Simulation summary

Ga₆ON₅ in R3m was studied in r²SCAN, where its mean atomic volume equals 11.5 A^3/atom.